First-principles data

A Ga atom (with a share of the trapped electrons; neighbours O at 1.93, 1.94, 2.07 and 2.31 Å; nearest metal Ga at 2.49 Å; 4.91 Å from the defect) at an O vacancy holding one H (charge -1; as H on metal; the missing O was bonded to 2 Ga and 1 Zn; nearest metals Ga at 1.9 Å, Zn at 2.1 Å, Ga at 2.7 Å, Ga at 3.1 Å and Zn at 3.4 Å) in amorphous form of InGaZnO$_{4}$ was studied in LAK ΔSCF on r2SCAN geometries (remark: not checked against measurements; a learned potential made the glass; it may ionize in a larger cell; metals trap two of the electrons, and in HSE06 such forms are almost never as stable as charge +1; without the cell's charged background, about 0.2 eV higher per unit of positive charge), where its Ga 2p binding energy relative to the average for gallium in the defect-free film equals -0.85 eV.
A Ga atom (bonded to 4 As at 2.49 to 2.83 Å; 2.5 Å from the defect's centre; 2.5 Å into the In0.5Ga0.5As from the interface) at an As dangling bond (backed by one As, one Ga and one In) (charge -1; 1.0 Å into the In0.5Ga0.5As from the interface) in a stack of As-terminated In$_{0.5}$Ga$_{0.5}$As(001) capped with Al$_{2}$O$_{3}$ was studied in PBEsol ΔSCF on HSE06 geometries (remark: atoms' shifts narrowly missed their lab check; one small model of the interface; the alloy is an ordered stand-in), where its Ga 2p core-level shift (CLS) from the mean binding energy inside the In$_{0.5}$Ga$_{0.5}$As in the absence of the defect equals -0.20 eV, its initial-state term of the Ga 2p XPS chemical shift, measured from the mean peak position within the In$_{0.5}$Ga$_{0.5}$As layer of the defect-free model equals -0.23 eV and its contribution of final-state effects to the gallium 2p XPS peak shift from the mean position inside the In$_{0.5}$Ga$_{0.5}$As without the defect equals 0.03 eV.
Within HSE06 ΔSCF on r2SCAN geometries, a Ga atom (neighbours O at 1.86, 1.86, 1.96, 2.01 and 2.02 Å; nearest metal Ga at 2.81 Å; 2.97 Å from the defect) at interstitial H (charge +1; as a hydroxyl; nearest metals Ga at 2.4 Å, Ga at 2.5 Å, In at 2.7 Å, Ga at 2.8 Å and Ga at 3.0 Å) in amorphous In-Ga mixed oxide with a molar In-to-Ga ratio of 1:5 (remark: not checked against measurements; a learned potential made the glass; without the cell's charged background, about 0.2 eV higher per unit of positive charge) is found to have a Ga 2p binding energy relative to the average for gallium in the defect-free film of -0.17 eV.
A Ga atom (neighbours O at 1.83, 1.84 and 1.87 Å; H at 1.57 Å; nearest metal Ga at 2.87 Å; 1.57 Å from the defect) at interstitial H (charge -1; as H on metal; nearest metals Ga at 1.6 Å, Ga at 1.9 Å, Ga at 2.8 Å, Ga at 2.9 Å and Ga at 2.9 Å) in amorphous Ga2O3 was studied in HSE06 ΔSCF on r2SCAN geometries (remark: not checked against measurements; a learned potential made the glass; usually not the lowest form at this charge; without the cell's charged background, about 0.2 eV higher per unit of positive charge), where its Ga 2p binding energy relative to the average for gallium in the defect-free film equals -0.15 eV.
A Ga atom (neighbours O at 1.85, 1.86 and 1.93 Å; H at 1.54 Å; nearest metal Zn at 3.15 Å; 1.54 Å from the defect) at an O vacancy holding one H (charge +1; as H on metal; the missing O was bonded to 2 Ga and 2 Zn; nearest metals Ga at 1.7 Å, Zn at 2.5 Å, Zn at 2.7 Å, Zn at 3.4 Å and Ga at 3.6 Å) in amorphous Ga-Zn mixed oxide with a molar Ga-to-Zn ratio of 1:2 was studied in r2SCAN ΔSCF (remark: not checked against measurements; a learned potential made the glass; includes a lasting rearrangement of the glass; without the cell's charged background, about 0.2 eV higher per unit of positive charge), where its Ga 2p binding energy relative to the average for gallium in the defect-free film equals 0.16 eV.
Within r2SCAN ΔSCF, the point defect S$_\text{As}$ in CuAu-I ordered In$_{0.5}$Ga$_{0.5}$As (P-4m2) (In and Ga in alternate (001) planes (the real alloy is mostly random), charge +1, atom: Ga with 3 As at 2.46 Å and 1 S at 2.52 Å, 2.5 Å from the defect) (remark: such values missed their lab check, which had only other elements; one k-point can split like atoms by about 0.3 eV) is found to have a Ga 2p XPS chemical shift relative to the defect-free host of 0.56 eV, an initial-state Ga 2p binding-energy shift with respect to the pristine crystal of 0.50 eV and a final-state contribution to the Ga 2p core-level shift relative to the perfect crystal of 0.06 eV.
A Ga atom (neighbours O at 1.82, 1.84, 1.85 and 1.87 Å; nearest metal Ga at 3.16 Å) in amorphous In-Ga-Zn oxide (In:Ga:Zn = 2:2:1) (defect-free, quenched sample 3) was studied in LAK ΔSCF on r2SCAN geometries (remark: not checked against measurements; a learned potential made the glass), where its Ga 2p binding energy relative to the average for gallium in the defect-free film equals -0.18 eV.
A Ga atom (neighbours O at 1.83, 1.83, 1.83 and 1.89 Å; nearest metal Zn at 2.82 Å; 3.97 Å from the defect) at interstitial H (charge +1; as a hydroxyl; nearest metals Zn at 2.2 Å, Zn at 2.4 Å, Ga at 2.4 Å, Zn at 2.5 Å and Zn at 2.5 Å) in In-Ga-Zn oxide (amorphous, 1:3:2 metal atomic ratio) was studied in HSE06 ΔSCF on r2SCAN geometries (remark: not checked against measurements; a learned potential made the glass; without the cell's charged background, about 0.2 eV higher per unit of positive charge), where its Ga 2p binding energy relative to the average for gallium in the defect-free film equals 0.12 eV.